## Au<sub>4</sub>Lu (#139)
hybrid DFT (HSE06) results
mean atomic volume: 20.0 Å3/atom

## Ga<sub>3</sub>PtSi<sub>2</sub>Y<sub>3</sub> (#189)
HSEsol results
mean atomic volume: 18.7 Å3/atom